Calculated properties

formula  space group  case  theory  extinction ratio of the wire grid at 261 nm [dB]  transmission of the wire grid at 261 nm [%]
LiCuO2  P2_1/c  gap: HSE06, wavelength: 261, period: 106, width: 32, height: 158  Meep, on r²SCAN+U with the gap of HSE06  22.4  48